## wolframite-type FeMoO4 in P2/c
r2SCAN results
density of states within about 0.4 eV of the Fermi level: 0.423 states/eV per atom
spin polarisation near the Fermi level: -99.61 %
largest spin moment on one atom: 3.812 μB

## Hf3C2Si in P63/mmc
LDA results
density of states within about 0.4 eV of the Fermi level: 0.255 states/eV per atom

## Mg14CuAl in P-6m2, neutral Cu interstitial, 48-atom cell
HSE06 results
remark: doubtful
density of states within about 0.4 eV of the Fermi level: 0.290 states/eV per atom

## Cs2NbBr2I4 in I4/mmm, neutral Cs vacancy, 36-atom cell
r2SCAN results
density of states within about 0.4 eV of the Fermi level: 0.769 states/eV per atom

## V3B2 in P4/mbm, Pb substituting for V (6-fold site), 1 in 18
r2SCAN+SOC results
density of states within about 0.4 eV of the Fermi level: 0.403 states/eV per atom

## SrAu$_{4}$Sb in F$\bar{4}$3m, No. 216
LAK results
density of states within about 0.4 eV of the Fermi level: 0.337 states/eV per atom

## Pb2HfRuO6 in I4/m, neutral Pb vacancy, 30-atom cell
r2SCAN+rVV10 results
density of states within about 0.4 eV of the Fermi level: 0.164 states/eV per atom
spin polarisation near the Fermi level: -97.50 %
net spin moment of the cell: 8 μB
largest spin moment on one atom: 1.591 μB

## Ag$_{7}$In$_{3}$ in P$\bar{1}$, No. 2, neutral silver vacancy (site 4 of 4), 30-atom simulation cell
HISS results
density of states within about 0.4 eV of the Fermi level: 0.248 states/eV per atom

## RuCo$_{2}$CuAl$_{4}$ in R$\bar{3}$m, No. 166
HSEsol results
density of states within about 0.4 eV of the Fermi level: 0.460 states/eV per atom

## Rh$_{2}$B in Pnma, No. 62
PBEsol results
density of states within about 0.4 eV of the Fermi level: 0.806 states/eV per atom

## Ag12In6Sn in R-3, neutral In vacancy, 38-atom cell
r2SCAN+D3(BJ) results
density of states within about 0.4 eV of the Fermi level: 0.328 states/eV per atom

## Mg$_{4}$Au$_{3}$Ga in P4/mmm, No. 123, tin atom occupying a gallium lattice site, 1 out of 4
AM05 results
remark: doubtful
density of states within about 0.4 eV of the Fermi level: 0.283 states/eV per atom